Al3N2Sb (space group P3m1); GGA-PBEsol; formation energy -0.81 eV per atom